DFT results

Al6Re (Cmcm), (001) top surface, current in that plane and perpendicular to [110], single crystal with fully diffuse surfaces by r²SCAN + a Boltzmann size-effect model (remark: not checked against measurements; its bulk resistivity comes from a calculation that missed its lab check) -> square-wire resistivity at 295 K and 5 nm linewidth 139 uOhm cm, square-wire resistivity at 295 K and 10 nm linewidth 97.3 uOhm cm, square-wire resistivity at 295 K and 20 nm linewidth 77.0 uOhm cm